Simulation summary

With r2SCAN, we obtain for monazite-type CrLaO4 a spin polarisation of a current along its best direction of 0.0 %, a largest altermagnetic splitting of 0.00 eV, a mean altermagnetic splitting of 0.000 eV and a lead of the best altermagnetic order over the best other of -2.3 meV per magnetic atom. Calculations on tetragonal ordered Ba0.5Sr0.5BrF (space group #99) with HSE06 yield a computed least direct gap of 6.09 eV. With r²SCAN+rVV10, we obtain for Mn2ReCl7 (space group C2) a formation energy of -1.22 eV per atom. Calculations on orthorhombic PdTc2Na3As3 (space group #67) with r2SCAN (remark: the magnetic order is undecided) yield a largest atomic moment of 0.50 μB, a magnetisation of 0.00 T, a size of the spin polarisation at Fermi level of 0.0 % and a lead of parallel spins over the best other order of -1 meV per magnetic atom.